Computed values

At the DFT-PBEsol level, V5Ru2Fe (I4/mmm) shows an electronic DOS in a window of about ±0.2 eV centered on the Fermi energy of 0.843 states/eV per atom, an isotropic shear modulus μ (Hill approximation) of 106.2 GPa, an aggregate Young's modulus Y (VRH) of 280.0 GPa, a second-order elastic constant C11 of 391.0 GPa, a second-order elastic constant C12 of 202.6 GPa and a second-order elastic constant C13 of 166.1 GPa.
According to DFT (r2SCAN), a PdPtSrO6(11-20) slab (#149) (thickness t = 10.4 Å) has an electronic DOS in a window of about ±0.2 eV centered on the Fermi energy of 0.855 states/eV per atom.
According to LAK, a neutral Pt vacancy in CoPtNiSi6 (P3m1) (36-atom cell, from the pure elements) (remark: doubtful: it includes the strain energy of another functional's geometry) has a defect formation enthalpy ΔHf of 3.09 eV.
According to DFT-PBEsol, Ga2AgLa8 (#2) has a cell length a of 5.110 Å, a b lattice parameter of 6.995 Å and a lattice constant c of 9.723 Å.
According to BEEF-vdW, neutral H at an interstitial site in PdLuAs (#157) (27-atom supercell, referenced to the pure elements) (remark: doubtful: it includes the strain energy of another functional's geometry) has a defect formation enthalpy ΔHf of 1.16 eV.
At the SG4 level, a Sr2Ba2P2O(100) slab (#139) (thickness t = 7.2 Å) (remark: doubtful: it includes the strain energy of another functional's geometry) shows a surface energy σ of 0.84 J/m2.
At the r²SCAN+D3(BJ)-ATM level, SrMgPd (Pnma) shows a volume per atom of 24.5 A^3/atom.
At the hybrid DFT (HSE06) level, an ordered Ga0.5Al0.5Sb(100) slab (#31) (thickness t = 13.0 Å) shows a calculated band gap of 1.37 eV.
At the DFT (r2SCAN) level, a neutral vacant Y site in Cu4YP2 (#136) (periodic cell with 28 atoms) shows an electronic DOS in a window of about ±0.4 eV centered on the Fermi energy of 0.221 states/eV per atom.
At the hybrid DFT (HSE06) level, the (100) surface of NaLaTiO4 (P4/nmm) (7.5 Å film) shows a mean nearest-neighbor separation of 2.019 Å, a slab thickness d between the centres of the outermost atoms of 6.324 Å and a smallest interatomic separation of 1.698 Å.
At the DFT (r2SCAN) level, rocksalt PbTe shows a bulk elastic modulus of 42 GPa. In experiments on PbTe (Fm-3m), the bulk modulus is 39.8 GPa.
According to hybrid DFT (HSE06), ordered In0.5Ga0.5Sb (#21) has an electronic DOS in a window of about ±0.4 eV centered on the Fermi energy of 0.327 states/eV per atom.
According to DFT-PBEsol, Ba on the K site in CuKS (#194) (1 out of 8) (remark: doubtful) has a total spin magnetic moment of the cell of 0.110 μ_B and a highest spin magnetic moment among all atomic sites of 0.018 μ_B.
According to PET-OMat-S (machine-learned potential), Y on the La site in RuLaBa2O6 (#148) (1 out of 4) (remark: not the ground state) has an energy of substitution of -0.54 eV.
According to DFT (r2SCAN), a Mg2Ca6N(111) slab (#225) (thickness t = 17.7 Å) has a surface energy σ of 0.59 J/m2.
According to optB88-vdW, Ga on the Pb site (next to 2 Se and 4 Te) in CdPb3SeTe3 (#38) (1 out of 12) has a calculated energy separation between the highest filled and lowest empty states of 0.000 eV.